Relaxed structures from a DFT study of an N vacancy near the interface of Si3N4 on GaN(1-100)

They can include metastable forms and reference structures, such as a clean host or a free molecule. Learned potentials proposed many of the starting structures, and made any amorphous part.

A periodic cell (Ga80H18N149Si50, net moment 1 μB), relaxed in r2SCAN:
297
Lattice="12.7344 0 0 0 10.3688 0 -0.7444 -0.0573 24.4299" pbc="T T T"
Ga 4.664 2.421 0.476
Ga 10.916 2.428 0.51
Ga 7.769 2.583 0.452
N 4.543 4.46 0.537
N 1.407 9.59 0.616
Ga 1.457 2.517 0.681
N 1.288 4.558 0.704
N 7.678 4.598 0.705
N 10.817 9.666 0.679
N 10.815 4.442 0.756
Ga 1.258 7.668 0.92
Ga 4.534 7.75 0.94
Ga 10.824 7.702 0.934
N 4.71 9.693 0.867
Ga 7.698 7.706 0.965
N 7.746 9.644 0.981
N 9.322 1.934 1.538
N 12.514 1.893 1.516
Ga 12.51 10.31 1.493
N 6.239 1.986 1.587
Ga 2.941 5.129 1.585
Ga 9.338 -0.005 1.733
N 3.059 1.94 1.677
Ga 6.092 5.124 1.693
Ga 9.267 5.124 1.744
Ga 12.438 5.09 1.712
Ga 3.004 10.349 1.653
Ga 6.202 0.05 1.802
N 2.897 7.086 1.766
N 6.087 7.06 1.842
N 9.265 7.061 1.878
N 12.398 7.051 1.851
Ga 12.545 2.406 3.431
Ga 9.334 2.545 3.436
N 12.462 9.663 3.383
Ga 6.185 2.573 3.459
N 12.516 4.402 3.533
N 2.969 4.528 3.453
N 6.123 4.512 3.519
N 2.933 9.733 3.491
N 9.328 9.695 3.55
Ga 3.014 2.582 3.557
N 9.305 4.482 3.551
Ga 9.301 7.733 3.648
Ga 12.455 7.727 3.615
Ga 2.91 7.753 3.579
Ga 6.118 7.751 3.623
N 6.147 9.711 3.593
Ga 1.28 0.07 4.309
N 4.616 1.928 4.437
N 7.761 1.929 4.414
N 10.918 1.903 4.394
Ga 1.369 5.136 4.417
Ga 4.536 5.17 4.443
Ga 10.934 10.323 4.416
Ga 10.92 5.103 4.463
Ga 7.717 5.151 4.467
N 1.334 7.094 4.48
N 4.506 7.124 4.497
N 7.7 7.099 4.532
N 10.889 7.063 4.536
Ga 7.747 10.349 4.472
Ga 4.534 10.351 4.45
Ga 1.501 2.602 6.205
N 1.375 9.751 6.177
Ga 4.598 2.582 6.282
Ga 7.769 2.568 6.271
Ga 10.961 2.552 6.252
N 4.56 4.535 6.281
N 7.73 4.515 6.296
N 10.921 4.5 6.304
N 1.392 4.552 6.276
Ga 10.906 7.736 6.34
Ga 1.36 7.771 6.285
Ga 4.543 7.767 6.323
Ga 7.722 7.752 6.344
N 4.548 9.717 6.275
N 7.754 9.706 6.287
N 10.955 9.695 6.259
N -0.138 1.94 7.14
Ga -0.183 -0.015 7.166
Ga 2.95 -0.008 7.169
Ga 6.154 -0.005 7.168
N 3.024 1.939 7.229
N 6.182 1.948 7.221
N 9.369 1.925 7.192
Ga 9.32 5.144 7.225
Ga -0.21 5.151 7.2
Ga 2.978 5.184 7.216
Ga 6.148 5.168 7.228
N -0.219 7.11 7.214
N 2.945 7.137 7.219
N 6.127 7.121 7.247
N 9.308 7.096 7.246
Ga 9.36 10.34 7.17
Ga -0.165 2.547 9.025
Ga 9.36 2.559 9.046
N -0.201 4.497 9.031
Ga -0.237 7.741 9.037
Ga 2.955 7.771 9.047
N -0.172 9.698 9.007
N 2.961 9.723 9.004
N 6.157 9.733 8.978
N 9.351 9.686 8.981
Ga 3.003 2.6 9.057
Ga 6.179 2.601 9.075
N 2.995 4.549 9.059
N 6.154 4.544 9.066
N 9.302 4.506 9.064
Ga 9.291 7.732 9.076
Ga 6.137 7.779 9.077
Ga 4.57 0.044 9.869
Ga 7.764 -0.01 9.872
Ga 10.92 5.101 9.947
N 1.354 7.104 9.943
N 10.899 7.055 9.933
Ga 10.945 10.298 9.899
N 1.429 1.921 9.991
N 10.971 1.885 9.951
N 4.574 2.002 10.024
N 7.778 1.952 9.999
Ga 1.384 5.146 9.963
Ga 4.586 5.187 10.021
Ga 7.719 5.163 10.044
N 4.537 7.138 9.981
N 7.699 7.114 10.038
Ga 1.402 10.336 9.988
N 7.763 9.692 11.639
N 4.619 9.788 11.641
N 10.909 4.405 11.749
Ga 1.3 7.744 11.748
N 10.954 9.594 11.68
Ga 1.465 2.534 11.835
Ga 10.988 2.463 11.814
N 1.412 4.478 11.785
Ga 10.838 7.651 11.756
Ga 4.492 7.831 11.781
N 1.437 9.701 11.85
Ga 7.811 2.604 11.861
Ga 4.578 2.683 11.884
N 4.616 4.63 11.887
N 7.667 4.556 11.905
Ga 7.656 7.768 11.895
Ga 6.231 0.058 12.544
N -0.298 6.969 12.63
Ga 9.367 10.152 12.616
N -0.089 1.856 12.747
N 6.187 1.979 12.657
Ga -0.23 4.969 12.708
N 2.858 7.112 12.703
Ga -0.225 10.253 12.745
Ga 3.143 -0.025 12.764
N 9.396 1.742 12.784
Ga 9.341 4.967 12.785
Ga 2.948 5.178 12.766
N 9.278 6.95 12.765
N 6.006 7.379 12.935
N 3.04 1.937 12.978
Ga 6.129 5.31 13.045
H 6.184 2.153 13.665
N 3.845 9.18 14.146
H 11.969 9.894 14.131
Si 2.674 7.994 14.229
N 8.971 9.211 14.207
N -0.309 4.046 14.347
Si -0.293 7.427 14.298
N 9.303 3.889 14.368
N 3.168 4.355 14.417
Si 9.284 7.553 14.443
Si 5.457 8.566 14.36
N 6.374 9.982 14.371
Si 9.588 2.199 14.506
Si -0.101 2.386 14.456
Si 2.915 2.668 14.648
N 1.06 8.459 14.614
N 6.024 5.005 14.993
N 10.888 7.523 14.966
N 11.173 1.782 15.125
Si 7.881 10.052 15.184
N 1.404 2.149 15.394
N 0.294 6.288 15.414
Si 4.479 4.429 15.523
N 8.429 6.333 15.492
H 11.175 0.863 15.552
N 8.584 1.241 15.624
N 2.881 7.154 15.687
N 4.276 2.657 15.805
Si -0.357 4.828 15.847
N 5.577 7.583 15.755
Si 9.182 4.691 15.852
Si 6.767 6.317 16.035
H 10.943 7.296 15.952
Si 1.278 7.446 16.091
H 7.328 3.522 16.436
N 10.78 4.855 16.512
N 7.692 9.055 16.546
Si 4.196 7.12 16.692
H 6.715 8.817 16.688
N 2.228 0.109 16.893
N 8.247 3.571 16.876
N 4.263 5.376 16.985
Si 1.617 1.756 17.138
H 1.588 4.87 17.115
N 0.645 4.509 17.234
Si 8.646 1.894 17.294
Si 4.424 2.241 17.469
N 0.794 8.018 17.567
H 9.906 9.775 17.581
Si 1.037 9.72 17.848
N 6.61 6.261 17.899
N 12.043 9.948 17.934
N 4.783 0.598 18.025
Si 8.532 9.473 17.951
N 2.848 2.519 18.14
Si 10.863 5.342 18.122
N 3.842 8.099 18.081
Si 3.428 9.844 18.1
N 5.62 3.29 18.238
N 7.737 0.673 18.307
N 0.232 2.004 18.266
N 10.098 2.122 18.273
Si 5.37 5.092 18.25
N 10.902 7.038 18.3
Si 12.08 8.212 18.466
Si 11.496 1.048 18.7
Si 0.369 3.705 18.723
H 2.318 6.203 18.858
Si 6.208 0.277 19.029
N 9.33 5.132 18.969
N 8.46 8.081 18.965
N 11.576 4.224 19.244
N 2.084 9.85 19.237
Si 6.858 7.51 19.275
Si 9.962 3.522 19.411
Si 9.534 6.84 19.386
Si 3.41 7 19.411
N 6.042 9.007 19.41
N 4.747 5.846 19.705
Si 5.794 2.773 19.908
Si 2.757 2.883 19.863
N 1.567 4.167 19.916
H 7.512 4.35 19.891
N -0.15 8.363 20.076
H 5.322 8.931 20.125
N 11.036 0.449 20.352
N 6.008 1.174 20.511
N 4.311 3.266 20.506
Si 1.478 8.933 20.52
N 6.962 3.836 20.585
N 2.816 7.833 20.815
N 9.454 2.831 20.934
N 2.115 1.81 21.008
H 12.08 3.333 20.973
N 9.969 6.874 21.006
N 6.871 7.21 20.999
Si 4.764 4.801 21.115
H 10.678 6.164 21.212
Si 11.862 9.498 21.165
H 7.021 6.253 21.282
H 2.777 1.142 21.38
Si 1.735 4.977 21.465
Si 10.614 1.696 21.551
N -0.634 2.51 21.566
N 0.681 9.785 21.809
Si 8.022 3.228 21.878
N 3.336 5.216 21.881
Si 0.962 2.31 22.167
Si 5.874 1.007 22.3
N 1.141 6.387 22.355
Si 9.771 7.812 22.384
Si 6.919 8.255 22.438
H 11.553 3.878 22.49
Si 2.61 7.44 22.504
N 10.966 9.046 22.528
N 8.497 9.017 22.63
N 1.205 3.914 22.665
N 5.565 4.839 22.69
N 5.723 9.58 22.67
N 7.109 2.098 22.906
N 8.436 4.596 22.861
N 11.439 4.829 22.866
N 2.676 9.172 23.109
N 10.118 1.304 23.184
N 4.418 1.253 23.317
Si 0.316 5.189 23.432
Si 4.058 5.283 23.438
Si 9.81 10.005 23.375
Si 1.206 10.067 23.389
Si 6.978 5.324 23.527
Si 4.168 9.919 23.538
N 1.052 1.382 23.583
Si 9.941 5.145 23.585
N 6.878 7.022 23.649
N 9.881 6.808 23.732
N 3.726 6.915 23.692
H 0.004 6.786 24.096
H 6.942 9.846 24.426

A periodic cell (Ga80H18N149Si50, charge +2, net moment 1 μB), relaxed in r2SCAN:
297
Lattice="12.7344 0 0 0 10.3688 0 -0.7444 -0.0573 24.4299" pbc="T T T"
H 7.713 9.908 0.001
Ga 4.699 2.427 0.429
Ga 7.789 2.588 0.446
Ga 10.934 2.443 0.516
N 4.554 4.463 0.531
Ga 1.465 2.538 0.647
N 1.425 9.606 0.619
N 1.292 4.574 0.696
N 7.691 4.6 0.706
N 10.847 9.687 0.699
N 10.83 4.454 0.756
Ga 1.276 7.685 0.906
Ga 4.556 7.748 0.934
Ga 10.834 7.722 0.935
N 4.732 9.689 0.863
Ga 7.714 7.711 0.968
N 7.769 9.649 0.987
N 9.343 1.945 1.545
Ga 12.541 10.328 1.507
N 3.087 1.924 1.595
N 12.553 1.914 1.562
N 6.252 1.988 1.579
Ga 2.95 5.141 1.56
Ga 3.027 10.331 1.629
Ga 9.356 0.007 1.738
Ga 6.104 5.125 1.685
Ga 9.277 5.133 1.74
Ga 12.444 5.14 1.688
Ga 6.22 0.051 1.795
N 2.911 7.088 1.763
N 6.102 7.059 1.842
N 9.283 7.07 1.883
N 12.417 7.098 1.858
Ga 12.487 2.531 3.413
Ga 3.109 2.582 3.39
Ga 6.199 2.572 3.446
Ga 9.334 2.554 3.435
N 2.963 4.501 3.444
N 12.531 9.735 3.427
N 6.124 4.506 3.514
N 12.502 4.467 3.519
N 2.96 9.726 3.483
N 9.308 4.489 3.552
Ga 2.929 7.741 3.572
Ga 6.129 7.747 3.619
Ga 9.31 7.744 3.648
Ga 12.48 7.76 3.623
N 6.163 9.71 3.591
N 9.356 9.708 3.557
Ga 1.365 0.013 4.382
N 4.589 1.925 4.415
N 7.764 1.925 4.413
N 10.942 1.917 4.399
Ga 1.37 5.14 4.402
Ga 4.541 5.16 4.436
Ga 4.555 10.339 4.445
Ga 10.955 10.335 4.428
Ga 10.906 5.136 4.464
Ga 7.717 5.151 4.463
N 1.351 7.092 4.484
N 4.515 7.11 4.493
N 7.71 7.098 4.53
N 10.907 7.091 4.534
Ga 7.762 10.344 4.472
N 1.379 4.49 6.244
N 1.371 9.719 6.22
Ga 1.379 2.556 6.29
Ga 4.578 2.574 6.264
Ga 7.749 2.561 6.269
Ga 10.926 2.553 6.261
N 4.55 4.519 6.271
N 7.721 4.506 6.291
N 10.911 4.497 6.297
Ga 1.36 7.741 6.298
Ga 4.539 7.747 6.318
Ga 7.719 7.742 6.34
Ga 10.903 7.73 6.344
N 4.543 9.703 6.271
N 7.751 9.696 6.287
N 10.951 9.689 6.265
N -0.204 1.908 7.186
N 2.973 1.925 7.175
N 6.154 1.932 7.207
N 9.345 1.914 7.194
Ga 9.308 5.134 7.224
Ga 12.511 5.132 7.195
Ga 2.969 5.152 7.203
Ga 6.139 5.154 7.221
N 2.942 7.104 7.218
N 6.123 7.106 7.242
N 9.305 7.085 7.244
N 12.513 7.086 7.217
Ga -0.203 10.321 7.192
Ga 2.954 10.336 7.176
Ga 6.15 10.346 7.165
Ga 9.351 10.329 7.172
Ga 9.343 2.543 9.049
Ga 2.981 2.581 9.04
N -0.21 4.481 9.028
N 2.98 4.526 9.046
Ga -0.243 7.718 9.042
Ga 2.947 7.748 9.043
N -0.181 9.675 9.026
N 2.956 9.704 9.006
N 6.151 9.714 8.977
N 9.348 9.67 8.983
Ga -0.194 2.534 9.06
Ga 6.162 2.582 9.063
N 6.142 4.523 9.057
N 9.293 4.489 9.063
Ga 9.285 7.716 9.069
Ga 6.128 7.759 9.068
Ga 4.563 0.023 9.863
Ga 10.908 5.088 9.945
N 10.888 7.04 9.935
N 1.348 7.088 9.947
Ga 7.759 10.338 9.861
Ga 10.936 10.283 9.905
N 1.417 1.905 9.989
N 7.759 1.93 9.998
N 10.947 1.868 9.968
N 4.553 1.98 10.004
Ga 1.377 5.13 9.961
Ga 7.707 5.138 10.034
Ga 4.575 5.164 10.011
N 4.529 7.116 9.974
N 7.693 7.089 10.029
Ga 1.398 10.32 9.991
N 7.765 9.662 11.637
N 4.613 9.764 11.637
Ga 10.828 7.642 11.749
Ga 1.294 7.736 11.748
N 10.948 9.582 11.695
Ga 1.461 2.529 11.834
Ga 10.982 2.459 11.823
N 10.903 4.399 11.752
N 1.405 4.474 11.783
Ga 4.477 7.806 11.768
Ga 7.793 2.585 11.856
Ga 4.56 2.663 11.87
N 7.655 4.533 11.9
N 4.606 4.609 11.878
Ga 7.639 7.732 11.868
N 1.435 9.692 11.853
Ga 6.223 0.038 12.507
N -0.32 6.975 12.64
Ga 9.361 10.158 12.588
N 6.17 1.95 12.653
Ga -0.234 4.971 12.71
N 2.851 7.106 12.707
Ga -0.217 10.267 12.744
N 9.384 1.727 12.794
N -0.095 1.866 12.751
Ga 9.329 4.93 12.778
Ga 2.942 5.167 12.765
N 9.27 6.922 12.774
Ga 3.141 10.329 12.766
N 5.999 7.347 12.922
N 3.034 1.919 12.974
Ga 6.117 5.27 13.04
H 6.159 2.137 13.658
H 11.982 9.931 14.135
Si 2.675 7.988 14.235
N 3.872 9.16 14.151
N 8.9 9.176 14.199
Si -0.311 7.501 14.281
Si 5.464 8.489 14.332
N 6.446 9.889 14.319
N 9.289 3.873 14.372
N -0.297 4.066 14.353
N 3.166 4.342 14.412
Si 9.242 7.476 14.44
Si 9.592 2.189 14.514
Si -0.095 2.4 14.464
Si 2.913 2.655 14.647
N 1.066 8.477 14.614
N 10.847 7.758 14.94
N 6.024 4.978 14.988
N 11.176 1.794 15.13
Si 7.87 10.068 15.252
N 1.402 2.149 15.392
N 0.17 6.358 15.429
Si 4.476 4.408 15.522
N 8.417 6.311 15.494
H 11.196 0.903 15.612
N 8.606 1.218 15.646
N 2.846 7.117 15.681
N 4.28 2.638 15.795
Si -0.383 4.848 15.849
N 5.569 7.554 15.75
Si 9.172 4.66 15.865
Si 6.747 6.279 16.045
H 10.906 7.808 15.957
Si 1.249 7.452 16.094
H 7.309 3.499 16.466
N 10.759 4.854 16.511
N 7.685 9.056 16.58
Si 4.172 7.1 16.687
H 6.725 8.738 16.689
N 2.225 0.108 16.886
N 8.239 3.547 16.884
N 4.261 5.36 16.98
Si 1.619 1.756 17.139
H 1.592 4.872 17.085
N 0.641 4.537 17.218
Si 8.653 1.887 17.337
Si 4.425 2.233 17.467
N 0.789 8.024 17.572
H 9.897 9.767 17.607
N 6.614 6.242 17.888
Si 1.037 9.725 17.851
N 12.041 9.954 17.938
N 4.786 0.591 18.017
Si 8.525 9.468 17.993
N 2.851 2.522 18.131
Si 10.849 5.362 18.119
N 3.835 8.093 18.064
Si 3.429 9.839 18.092
N 5.625 3.282 18.23
Si 5.369 5.081 18.248
N 7.736 0.671 18.328
N 0.234 2.018 18.259
N 10.106 2.126 18.287
N 10.886 7.057 18.295
Si 12.079 8.216 18.48
Si 11.508 1.056 18.713
Si 0.372 3.724 18.711
H 2.332 6.197 18.864
Si 6.195 0.268 19.039
N 9.325 5.14 18.976
N 8.442 8.071 18.98
N 11.579 4.246 19.23
N 2.089 9.852 19.232
Si 6.839 7.495 19.291
Si 9.971 3.537 19.422
Si 9.53 6.846 19.401
Si 3.419 7.003 19.412
N 6.024 8.996 19.419
N 4.772 5.863 19.701
Si 5.798 2.772 19.905
Si 2.762 2.891 19.855
N 1.571 4.175 19.907
H 7.516 4.35 19.888
N -0.145 8.363 20.084
H 5.318 8.929 20.149
N 11.043 0.453 20.363
N 6.005 1.174 20.512
N 4.316 3.279 20.494
Si 1.487 8.935 20.517
N 6.965 3.838 20.583
N 2.828 7.843 20.812
N 9.462 2.84 20.939
N 2.122 1.815 20.997
H 12.082 3.362 20.959
N 9.986 6.891 21.014
N 6.881 7.211 21.016
Si 4.782 4.807 21.111
H 10.709 6.193 21.214
Si 11.873 9.504 21.172
H 7.051 6.257 21.301
H 2.783 1.145 21.367
N -0.626 2.531 21.538
Si 1.747 4.985 21.456
Si 10.627 1.71 21.555
N 0.696 9.792 21.803
Si 8.029 3.236 21.877
N 3.349 5.229 21.87
Si 0.964 2.32 22.146
Si 5.889 1.007 22.298
N 1.151 6.394 22.349
Si 9.787 7.827 22.394
Si 6.936 8.262 22.448
H 11.558 3.89 22.476
Si 2.619 7.447 22.5
N 10.985 9.058 22.543
N 8.514 9.031 22.649
N 1.219 3.919 22.659
N 5.575 4.841 22.69
N 5.738 9.583 22.673
N 7.123 2.1 22.906
N 8.444 4.604 22.861
N 11.447 4.837 22.862
N 2.684 9.179 23.113
N 10.15 1.323 23.202
N 4.429 1.254 23.303
Si 0.326 5.196 23.416
Si 4.068 5.29 23.428
Si 9.834 10.021 23.388
Si 1.214 10.078 23.379
Si 6.987 5.331 23.528
Si 4.181 9.918 23.532
N 1.024 1.39 23.564
Si 9.949 5.156 23.579
N 9.896 6.818 23.74
N 3.733 6.919 23.689
N 6.891 7.027 23.657
H 0.015 6.809 24.088

A periodic cell (Ga80H18N149Si50, charge +3), relaxed in r2SCAN:
297
Lattice="12.7344 0 0 0 10.3688 0 -0.7444 -0.0573 24.4299" pbc="T T T"
H 7.717 9.913 0
Ga 4.702 2.422 0.446
Ga 10.935 2.446 0.532
Ga 7.791 2.587 0.458
N 4.552 4.461 0.538
N 1.422 9.603 0.61
Ga 1.463 2.531 0.666
N 1.295 4.568 0.686
N 7.692 4.601 0.706
N 10.846 9.688 0.696
N 10.833 4.457 0.752
Ga 1.272 7.685 0.915
Ga 4.563 7.742 0.926
Ga 10.83 7.724 0.941
N 4.736 9.686 0.857
Ga 7.715 7.713 0.971
N 7.771 9.65 0.984
N 9.343 1.946 1.546
Ga 12.537 10.327 1.516
N 3.088 1.92 1.598
N 12.553 1.913 1.563
N 6.253 1.985 1.581
Ga 2.949 5.135 1.574
Ga 3.033 10.328 1.636
Ga 9.355 0.007 1.744
Ga 6.109 5.123 1.697
Ga 9.278 5.133 1.749
Ga 12.445 5.135 1.697
N 2.913 7.085 1.747
Ga 6.224 0.048 1.802
N 6.102 7.058 1.837
N 9.281 7.07 1.882
N 12.418 7.096 1.852
Ga 12.504 2.524 3.428
Ga 3.09 2.573 3.405
Ga 9.336 2.553 3.445
N 2.961 4.498 3.444
N 12.53 9.731 3.423
Ga 6.196 2.57 3.455
N 6.124 4.504 3.516
N 12.505 4.465 3.519
N 2.962 9.72 3.478
N 9.309 4.488 3.553
Ga 2.932 7.737 3.571
Ga 6.129 7.746 3.622
Ga 12.479 7.757 3.626
N 6.163 9.708 3.59
N 9.356 9.707 3.556
Ga 9.309 7.744 3.653
Ga 1.365 0.005 4.379
N 4.584 1.923 4.416
N 7.763 1.925 4.413
N 10.947 1.916 4.399
Ga 1.37 5.14 4.409
Ga 4.54 5.157 4.441
Ga 10.954 10.335 4.433
Ga 10.907 5.135 4.47
Ga 7.718 5.15 4.47
N 1.353 7.092 4.479
N 4.515 7.107 4.489
N 7.709 7.098 4.528
N 10.907 7.09 4.531
Ga 4.556 10.338 4.45
Ga 7.762 10.344 4.477
N 1.379 4.496 6.247
N 1.371 9.723 6.215
Ga 1.379 2.57 6.323
Ga 4.578 2.574 6.269
Ga 7.748 2.561 6.274
Ga 10.925 2.554 6.265
N 4.549 4.519 6.272
N 7.721 4.506 6.293
N 10.911 4.498 6.297
Ga 1.361 7.743 6.298
Ga 4.54 7.748 6.32
Ga 7.718 7.743 6.344
Ga 10.902 7.731 6.346
N 4.542 9.703 6.271
N 7.75 9.696 6.287
N 10.95 9.69 6.265
N -0.206 1.909 7.187
N 2.974 1.926 7.178
N 6.153 1.933 7.208
N 9.344 1.914 7.194
Ga 9.307 5.136 7.228
Ga 12.508 5.137 7.2
Ga 2.971 5.157 7.209
Ga 6.139 5.155 7.226
N 2.942 7.108 7.216
N 6.122 7.107 7.242
N 9.305 7.087 7.244
N 12.513 7.09 7.215
Ga -0.204 10.321 7.194
Ga 2.954 10.337 7.179
Ga 6.15 10.347 7.169
Ga 9.35 10.33 7.176
Ga 9.341 2.546 9.05
Ga 2.982 2.584 9.046
N -0.211 4.483 9.029
N 2.98 4.528 9.048
Ga -0.244 7.721 9.043
Ga 2.947 7.751 9.044
N -0.183 9.677 9.025
N 2.955 9.707 9.006
N 6.15 9.717 8.98
N 9.344 9.672 8.984
Ga -0.196 2.536 9.065
Ga 6.162 2.585 9.066
N 6.141 4.526 9.06
N 9.291 4.492 9.064
Ga 9.283 7.719 9.073
Ga 6.128 7.762 9.071
Ga 4.562 0.025 9.866
Ga 10.906 5.091 9.945
N 10.888 7.043 9.935
N 1.348 7.089 9.945
Ga 7.757 10.342 9.868
Ga 10.933 10.285 9.905
N 1.416 1.906 9.989
N 7.759 1.934 9.999
N 10.945 1.87 9.967
N 4.553 1.983 10.006
Ga 1.376 5.133 9.961
Ga 7.706 5.145 10.037
Ga 4.575 5.169 10.012
N 4.529 7.119 9.976
N 7.691 7.096 10.034
Ga 1.396 10.321 9.991
N 7.76 9.673 11.644
N 4.609 9.769 11.641
Ga 10.828 7.646 11.749
Ga 1.293 7.737 11.744
N 10.944 9.586 11.692
Ga 1.458 2.528 11.832
Ga 10.977 2.46 11.82
N 10.9 4.401 11.752
N 1.404 4.474 11.784
Ga 4.478 7.812 11.769
Ga 7.793 2.591 11.855
Ga 4.562 2.669 11.868
N 7.655 4.542 11.903
N 4.605 4.615 11.882
Ga 7.641 7.745 11.877
N 1.432 9.692 11.854
Ga 6.218 0.047 12.517
N -0.316 6.975 12.638
Ga 9.36 10.156 12.602
N -0.098 1.859 12.748
N 6.169 1.961 12.652
Ga -0.236 4.972 12.702
N 2.848 7.108 12.709
Ga -0.225 10.259 12.74
N 9.383 1.734 12.793
Ga 9.329 4.946 12.775
Ga 2.94 5.169 12.763
N 9.27 6.935 12.775
Ga 3.135 10.332 12.763
N 5.996 7.358 12.932
N 3.033 1.924 12.973
Ga 6.118 5.281 13.036
H 6.158 2.146 13.657
H 11.976 9.909 14.132
Si 2.669 7.988 14.232
N 3.857 9.166 14.156
N 8.917 9.191 14.207
N -0.303 4.058 14.346
Si -0.307 7.483 14.284
Si 5.455 8.509 14.336
N 6.404 9.924 14.34
N 9.293 3.885 14.373
N 3.163 4.348 14.416
Si 9.257 7.511 14.439
Si 9.592 2.198 14.505
Si -0.101 2.392 14.453
Si 2.915 2.659 14.636
N 1.061 8.475 14.626
N 6.023 4.986 14.992
N 10.866 7.667 14.966
N 11.172 1.794 15.133
Si 7.863 10.064 15.218
N 1.403 2.147 15.386
N 0.21 6.334 15.421
Si 4.475 4.414 15.519
N 8.42 6.329 15.504
H 11.185 0.874 15.561
N 8.595 1.228 15.639
N 2.854 7.125 15.686
N 4.283 2.642 15.791
Si -0.379 4.839 15.838
N 5.572 7.566 15.758
Si 9.177 4.685 15.855
Si 6.749 6.288 16.036
H 10.924 7.624 15.981
Si 1.256 7.45 16.094
H 7.315 3.505 16.447
N 10.765 4.854 16.512
N 7.67 9.078 16.575
Si 4.179 7.102 16.686
H 6.715 8.744 16.677
N 2.229 0.104 16.89
N 8.239 3.554 16.878
N 4.259 5.362 16.988
Si 1.619 1.752 17.118
H 1.59 4.868 17.081
N 0.641 4.529 17.213
Si 8.651 1.884 17.316
Si 4.43 2.232 17.453
N 0.793 8.016 17.579
H 9.904 9.767 17.593
Si 1.04 9.718 17.848
N 6.609 6.248 17.9
N 12.046 9.948 17.949
N 4.79 0.594 18.017
Si 8.532 9.468 17.975
N 2.851 2.518 18.117
Si 10.855 5.355 18.116
N 3.843 8.092 18.073
Si 3.435 9.839 18.09
N 5.628 3.284 18.233
N 7.742 0.673 18.32
N 0.236 2.013 18.255
N 10.099 2.118 18.288
Si 5.367 5.087 18.252
N 10.894 7.048 18.304
Si 12.083 8.21 18.483
Si 11.51 1.056 18.7
Si 0.366 3.718 18.693
H 2.327 6.202 18.871
Si 6.201 0.266 19.03
N 9.324 5.134 18.97
N 8.449 8.074 18.969
N 11.577 4.235 19.234
N 2.094 9.848 19.234
Si 6.846 7.497 19.278
Si 9.965 3.532 19.417
Si 9.531 6.844 19.397
Si 3.426 7.004 19.413
N 6.026 8.995 19.409
N 4.758 5.851 19.719
Si 2.765 2.891 19.824
Si 5.811 2.761 19.898
N 1.571 4.175 19.888
H 7.5 4.368 19.902
N -0.143 8.358 20.093
H 5.343 8.931 20.161
N 11.06 0.469 20.369
N 6.021 1.169 20.509
N 4.316 3.262 20.475
Si 1.488 8.935 20.516
N 6.954 3.843 20.591
N 2.828 7.829 20.82
N 9.46 2.843 20.941
H -0.629 3.323 20.907
N 2.146 1.823 21.001
N 9.977 6.887 21.012
N 6.886 7.218 21.007
Si 4.792 4.784 21.116
H 10.695 6.185 21.218
Si 11.876 9.503 21.177
H 7.012 6.26 21.299
H 2.837 1.194 21.394
Si 1.733 4.986 21.429
N -0.609 2.508 21.513
Si 10.614 1.712 21.565
N 0.701 9.801 21.803
Si 8.024 3.238 21.884
N 3.333 5.11 21.895
Si 0.972 2.303 22.144
Si 5.895 1.008 22.299
H 11.542 3.937 22.43
N 1.192 6.387 22.363
Si 9.78 7.827 22.391
Si 6.938 8.268 22.444
Si 2.621 7.494 22.516
N 10.984 9.055 22.539
N 1.147 3.926 22.612
N 8.514 9.038 22.64
N 5.573 4.847 22.694
N 5.739 9.586 22.668
N 11.434 4.863 22.843
N 7.124 2.102 22.908
N 8.441 4.608 22.859
N 2.687 9.194 23.111
N 10.156 1.324 23.204
N 4.429 1.261 23.296
Si 0.307 5.214 23.432
Si 4.064 5.272 23.442
Si 9.835 10.021 23.393
Si 1.212 10.086 23.388
Si 6.989 5.331 23.534
Si 4.191 9.929 23.536
N 1.037 1.399 23.566
Si 9.939 5.16 23.583
N 9.884 6.823 23.74
N 3.733 6.91 23.667
N 6.891 7.031 23.651
H -0.014 6.78 24.094
